First-principles data

DFT-PBE predicts that a neutral titanium vacancy in TiNbRu2 (Fm-3m) (32-atom cell, μ_i = μ_i(pure element)) has a defect formation enthalpy ΔH_f of 1.71 eV.
DFT-PBEsol gives a neutral oxygen vacancy (site 3 of 9) in LaYO3 (P3m1) (45-atom cell, μ_i = μ_i(pure element)) a defect formation enthalpy ΔH_f of 6.02 eV.
PET-OMAD-S+D3(BJ) (machine-learned potential) predicts that neutral antisite cadmium on the mercury sublattice in CdHgSe2 (P3m1) (36-atom cell, μ_i = μ_i(pure element)) has a defect formation enthalpy ΔH_f of -0.71 eV.
PET-OMat-S (machine-learned potential) gives neutral interstitial nitrogen in CdGeNAs (P3m1) (36-atom cell, μ_i = μ_i(pure element)) a defect formation enthalpy ΔH_f of 1.33 eV.
PW91 predicts that a neutral magnesium vacancy in Mg2SSe (R-3m) (28-atom cell, μ_i = μ_i(pure element)) (remark: doubtful: it includes the strain energy of another functional's geometry) has a defect formation enthalpy ΔH_f of 4.33 eV.
PET-OMat-S (machine-learned potential) predicts that a neutral vanadium vacancy in TaNbVN3 (Amm2) (30-atom cell, μ_i = μ_i(pure element)) has a defect formation enthalpy ΔH_f of 3.25 eV.
SevenNet-0+D3(BJ) (machine-learned potential) gives a neutral oxygen vacancy in KO3Cl phase II (45-atom cell, μ_i = μ_i(pure element)) a defect formation enthalpy ΔH_f of 0.90 eV.
DFT-PBEsol gives a neutral nitrogen vacancy in cubic ZrN (54-site supercell, μ_N at the N-rich limit) (remark: doubtful) a defect formation enthalpy ΔH_f of 3.75 eV.
DFT-PBE gives a neutral Ge-on-C antisite (site 2 of 2) in Si2CGe (P3m1) (32-atom cell, from the pure elements) (remark: doubtful: it includes the strain energy of another functional's geometry) a defect formation enthalpy ΔH_f of 0.65 eV.
r2SCAN+SOC gives a neutral Al vacancy (12-fold site) in IrCuAl2 (Cmme) (32-atom cell, from the pure elements) (remark: doubtful: it includes the strain energy of another functional's geometry) a defect formation enthalpy ΔH_f of 2.29 eV.
DFT-PBE gives a neutral O interstitial in Pb3S2Se (P-3m1) (36-atom cell, from the pure elements) (remark: doubtful: it includes the strain energy of another functional's geometry) a defect formation enthalpy ΔH_f of -0.03 eV.
DFT-PBE gives neutral carbon in an interstitial position in EuGe2-type CaSi2 (27-site supercell, μ_Ca at the Ca-rich limit) (remark: doubtful: it includes the strain energy of another functional's geometry) a defect formation enthalpy ΔH_f of 1.98 eV.